Computed values

## MgZrRhIn in F-43m, No. 216
PET-MAD-S 1.6 (machine-learned potential) results
ΔE_f: -0.48 eV atom⁻¹

## Cr4SnS8 in F-43m, No. 216
LDA results
remark: doubtful: it includes the strain energy of another functional's geometry
ΔE_f: -0.57 eV atom⁻¹